{"formula": "reaction SiF₃(NCO)(g) + e⁻ → SiF₃⁺(g) + NCO⁻(g) + e⁻", "xc": "r2SCAN-D4//ωB97X-D3(BJ)", "remark": "not checked against measurements", "0 K thermochemical threshold energy [eV]": 11.17}